First-principles data

Calculations on the gas-phase ligand exchange SiBr4 + Ga(CH3)3 → SiBr3CH3 + Ga(CH3)2Br with PW6B95-D3(BJ)//ωB97X-D3(BJ) (remark: not checked against measurements) yield a reaction enthalpy at 298 K of -98.3 kJ/mol. With r²SCAN, we obtain for an O atom (bonded to 1 In and 2 Ga; 1.97 Å from the defect) at interstitial H (charge -1; as a hydroxyl; nearest metals Ga at 2.6 Å, Ga at 2.6 Å, In at 2.6 Å, Ga at 2.6 Å and In at 2.7 Å) in amorphous oxide with a metal composition of In:Ga:Zn = 3:2:1 (remark: not checked against measurements; a learned potential made the glass; it may ionize in a larger cell; metals trap two of the electrons, and in HSE06 such forms are almost never as stable as charge +1; without the cell's charged background, about 0.2 eV higher per unit of positive charge; with the core hole its sign may differ) an initial-state O 1s binding-energy shift (relative to its element's mean in the defect-free film) of -0.16 eV and an initial-state O 1s binding-energy shift (relative to the same atom without the defect) of -0.03 eV. Calculations on the reaction of Sn(CH3)3Cl with HCl to form Sn(CH3)2Cl2 and CH4 in the gas phase with transition-state theory with Eckart tunneling on ωB97M-V//ωB97X-D3(BJ) (remark: this method missed its lab check on rates) yield a log10 of the reaction probability per collision (100 °C, high-pressure limit) of -15.7, a log10 of the reaction probability per collision (200 °C, high-pressure limit) of -13.3, a log10 of the reaction probability per collision (300 °C, high-pressure limit) of -11.7 and a log10 of the reaction probability per collision (400 °C, high-pressure limit) of -10.6. Calculations on an O atom (bonded to 3 In; 3.18 Å from the defect) at an O vacancy holding one H (charge +1; as H on metal; the missing O was bonded to 1 In, 1 Ga and 1 Zn; nearest metals Ga at 1.8 Å, Zn at 2.0 Å, In at 2.2 Å, In at 3.3 Å and In at 3.7 Å) in amorphous In-Ga-Zn oxide (In:Ga:Zn = 10:1:1) with r²SCAN (remark: such values missed their lab check; a learned potential made the glass; the structure isn't a minimum in HSE06; the sign means little, as η is near 1) yield a quadrupole coupling C_Q of ¹⁷O of 4.39 MHz and a field-gradient asymmetry η of 0.98. With HISS, we obtain for Y-site Zn in cubic Y2O3 [No. 206] (Y site with O coordination number 6 and average bond distance 2.28 Å, supercell moment 2 μB for charge +1, 1 μB for charge 0) (remark: the same atoms are lower as another defect; this method missed its lab check) a transition level above valence band (+1/0) of 1.39 eV and a transition level below conduction band (+1/0) of 5.03 eV. Calculations on a single Ti adatom at an A step (with a square microfacet) of Mg(0001) with RPBE (remark: the adatom is metastable, as it's lower once it enters or rearranges the surface) yield an energy at the step's foot relative to the terrace of -0.811 eV. Calculations on (Al, V):Hf0.5Zr0.5O2, antipolar orthorhombic Pbca, Al/(all cations) = 9.38%, V/(all cations) = 9.38% (zero stress, one Hf13Zr13Al3V3O64 special quasirandom structure (SQS)) with r²SCAN+rVV10 yield an effective coordination number of Al of 5.1, a mean bond length of Al of 1.915 Å, an effective coordination number of Hf of 6.6, a mean bond length of Hf of 2.122 Å, an effective coordination number of Zr of 6.7 and a mean bond length of Zr of 2.139 Å. Calculations on dicobalt hexacarbonyl tert-butylacetylene adsorbed on bare GaAs(110) (molecular adsorption, coverage 0.74 nm⁻²) with r²SCAN+rVV10 (remark: this method missed its lab check) yield an adsorption energy (negative if bound) of -0.82 eV.